Simulation summary

clean Pt(111) surface, one impact of a neutral 14.3 eV Xe atom, projectile launched 45° from the normal, aimed to miss one top-layer platinum atom by 1.69 Å and another by 0.41 Å, 0 K substrate / r2SCAN molecular dynamics (remark: not checked against measurements; one trajectory, not a mean) / reflected Xe kinetic energy: 8.57 eV / retained energy fraction of reflected Xe: 59.9 % / polar exit angle θf of scattered Xe, measured from the normal: 51 ° / total scattering angle of reflected Xe with respect to the incident beam direction: 84 °